Simulation summary

When Sc$_2$S$_3$ (R$\bar{3}$) is calculated with r2SCAN, the static dielectric constant ε$_0$ is 18.8.
We ran PET-MAD-S 1.6+D3(BJ) (machine-learned potential) on Cs2ScLuS4 (P-3m1) and found that its E$_{form}$ is -2.15 eV/atom.